Computed values

Compound & Space group & Theory & Density of states at the Fermi level [per eV per atom] \\
\hline
MgNi$_{4}$Zn$_{5}$ & No. 123 & r²SCAN & 0.41 \\
MnNi$_{2}$Pt$_{3}$ & No. 65 & r²SCAN & 0.71 \\